| compound | symmetry | method | states at the Fermi level [per eV per atom] |
|---|---|---|---|
| PtCu8Au2 | Immm | DFT (r2SCAN) | 0.30 |
| Au2MgSr2 | No. 127 | DFT (r2SCAN) | 0.54 |
| Al5AuRu4 | No. 123 | DFT (r2SCAN) | 0.54 |
| Pd4Si3Sr2 | No. 64 | DFT (r2SCAN) | 0.46 |
| Zr3PdPt2Zn3 | P-62m | DFT (r2SCAN) | 0.57 |
| AuCNi3 | No. 221 | DFT (r2SCAN) | 0.50 |
| RuSbY4 | No. 15 | DFT (r2SCAN) | 0.86 |
| CrFe4Rh5 | P4/mmm | DFT (r2SCAN) | 0.70 |
| CaCu6In6 | No. 71 | DFT (r2SCAN) | 0.30 |
| Fe2Si3Zr3 | No. 63 | DFT (r2SCAN) | 0.41 |
| Sc8P3OS4 | R-3m | DFT (r2SCAN) | 0.38 |
| Fe8MnTa3 | No. 160 | DFT (r2SCAN) | 0.57 |
| Ba2AuGaTe5 | Cmc21 | r2SCAN+rVV10 | 0.14 |
| PdSiZr4 | No. 124 | DFT (r2SCAN) | 0.64 |
| Al2Au3PdZr2 | No. 156 | DFT (r2SCAN) | 0.49 |
| AuSb2Zn | No. 8 | DFT (r2SCAN) | 0.36 |
| PtIrTe4 | P2/m | r2SCAN+rVV10 | 0.24 |
| Ag2AuSb | No. 139 | DFT (r2SCAN) | 0.33 |
| BiGa3In2 | No. 12 | DFT (r2SCAN) | 0.38 |
| CuRuZn4 | No. 65 | DFT (r2SCAN) | 0.35 |
| CaSr | No. 129 | DFT (r2SCAN) | 0.88 |
| Ge2TeZr5 | No. 140 | DFT (r2SCAN) | 0.57 |
| AlNi15Si4 | No. 123 | DFT (r2SCAN) | 0.54 |
| Al2Ti3Zn2 | No. 65 | DFT (r2SCAN) | 0.52 |